Calculated properties

formula & symmetry & case & method & remark & result \\
\hline
Ti3Ni7 & C2/m & point defect Li_i & DFT (r2SCAN) & - & binding energy of one added Li atom -2.52 eV; voltage for one added Li atom -2.52 V; volume that one added Li atom takes up 11.9 Å³; change of the cell's net moment with one Li atom added 0.00 μB \\
CuZnGaSe3 & I-42d & - & hybrid DFT (HSE06) & - & theoretical least direct gap 1.55 eV; theoretical band gap with spin-orbit coupling 1.48 eV \\
(010) Hf15TiO32 surface & Cm & - & DFT (r2SCAN) & - & surface energy 1.39 J/m2 \\
(100) FeSi-type ZrSb surface & - & - & the study of adsorption in BEEF-vdW (on RPBE's structures) & - & spread of the adsorption energy of O over BEEF-vdW's ensemble 0.26 eV \\
La3Cu3Sb4 & I-43d & - & DFT (r2SCAN) & no self-trapped carrier was found & hole self-trapping energy 0.00 eV \\
BaCr2O4 & Pmmn & - & r²SCAN+U & - & largest atomic moment 2.42 μB; magnetisation 0.00 T; lead of parallel spins over the best other order -21 meV per magnetic atom \\
(001) MnFe2Co3 surface & P4/mmm & - & DFT (r2SCAN) & - & adsorption energy of H by r2SCAN -0.52 eV; adsorption energy of S by r2SCAN -3.09 eV; adsorption energy of H less that of S by r2SCAN 2.57 eV \\
Sm2Sn2O7 & P21/c & - & DFT (r2SCAN) & 4f moments left out & net moment 0.00 μB/atom \\
NiAsO3 & P1 & - & hybrid DFT (HSE06) & - & energy of formation -1.34 eV/atom \\
(100) AsTeSe4 surface & C2/m & - & r²SCAN+D3 & - & surface energy 0.20 J/m2 \\
Ruddlesden-Popper SrLa2Al2O7 & I4/mmm & - & hybrid DFT (HSE06) & - & theoretical band gap 4.40 eV \\
MnNi4 & I4/m & point defect P_i & DFT (r2SCAN) & with the framework broken & binding energy of one added P atom -0.82 eV \\
(01-12) Ba6Ni5O15 surface & R32 & - & DFT (r2SCAN) & - & adsorption energy of H by r2SCAN -2.25 eV \\
Cu8Au(BC4N4)7(CN)4 & P-42m & - & DFT (r2SCAN) & - & bulk modulus 57 GPa \\
AgHg2GaS4 & I-42m & - & DFT (r2SCAN) & - & bulk modulus 63 GPa \\
ZrNbNi6 & P-6m2 & - & DFT-PBEsol & - & net moment 0.00 μB/atom \\
Ir4Al3Si & I4/mmm & - & DFT (r2SCAN) & - & volume 13.4 Å³/atom \\
AgTaO3 (silver tantalate) & C2/m & - & hybrid DFT (HSE06) & - & theoretical band gap 3.23 eV \\
CuGa5O8 & F-43m & point defect Pd_i & DFT (r2SCAN) & - & volume that one added Pd atom takes up 22.3 Å³; change of the cell's net moment with one Pd atom added 0.22 μB \\
HfAu2Zn & Fm-3m & - & DFT (r2SCAN) & - & energy of formation -0.46 eV/atom \\
spinel zinc rhodium oxide & - & - & r²SCAN+U, scaled to measurement & - & energy of Mn²⁺'s emission from r2SCAN+U 2.16 eV \\
Li2Zn2TeO6 & C2/m & - & DFT (r2SCAN) & - & volume 10.5 Å³/atom \\
Ra2Ge & Fm-3m & - & DFT (r2SCAN) & - & density 6.20 g/cm³; energy above competing phases 22 meV/atom; cohesive energy 2.72 eV/atom; states at Fermi level 0.07 per eV per atom \\
ReHg8As7P8 & P1 & - & r²SCAN+rVV10 & - & energy of formation 0.13 eV/atom \\
Cu2MgGeTe4 & I-42m & (001) surface & RPBE & relaxed again to a volume 8% larger than its try's & adsorption energy of C by RPBE 4.68 eV \\
Eu7Er8VTe16 & R-3m & - & r²SCAN+rVV10 & - & shear modulus 31 GPa; Young's modulus 77 GPa \\
Ag8Ga7SbTe8S8 & P1 & - & HSEsol & - & energy of formation -0.42 eV/atom \\
Nb8Zn & I4/mmm & - & DFT (r2SCAN) & - & density 8.46 g/cm³; energy above competing phases 38 meV/atom; cohesive energy 5.88 eV/atom; states at Fermi level 0.95 per eV per atom \\
(310) Hf4ZrN5 surface & I4/m & - & the study of adsorption in BEEF-vdW (on RPBE's structures) & - & spread of the adsorption energy of O over BEEF-vdW's ensemble 0.39 eV \\
MgAg5Hg2 & Pbam & - & DFT (r2SCAN) & - & net moment 0.00 μB/atom \\
NaSc3S4 & R-3m & - & DFT (r2SCAN) & - & energy of formation -2.06 eV/atom \\
(110) Ag16GaAl15Te8Se24 surface & P1 & - & DFT (r2SCAN) & - & surface energy 0.42 J/m2 \\